Calculated properties

surface reaction (CH₃)₃CNH₂_ads → CH₃C(CH₂)(CH₃)NH₂_ads + H_ads on Ru(0001) with 5.9 × 10¹⁴ cm⁻² of preadsorbed Cl, 1.02 nm² of surface per periodic cell; RPBE//rev-vdW-DF2; reaction barrier measured from the adsorbed reactant 1.29 eV; coverage-induced shift of the transition-state energy from its clean-surface value, both relative to the gas phase 0.75 eV
bond cleavage in CH₃CH₂I* to yield C₂H₅* and I* on Ir(111) with an acetylacetonate adlayer of 3.1 ligands nm⁻², 1.61 nm² cell, acac: acetylacetonate; rev-vdW-DF2 (remark: this method missed its lab check on clean surfaces' barriers; the layer has a lower arrangement that the search missed; the layer rearranges into a higher form than its reference, and a lower one may exist; the search may have missed a lower arrangement of the layer; further bonds break past the saddle); reaction barrier measured from the adsorbed reactant 0.85 eV; ETS − E(gas-phase reactant) 0.47 eV